DFT results

| compound | symmetry | case | theory | result | lab value |
|---|---|---|---|---|---|
| beta-silicon nitride | - | initial space group P63/m | PBE0@PBE | calculated Eg 6.48 eV | Si3N4 (amorphous): band gap = 5.0 eV (approximate value) |
| Ni4BiB3O10 | Cm | - | PBE+U | largest local spin magnetic moment μ_spin 1.800 μ_B | - |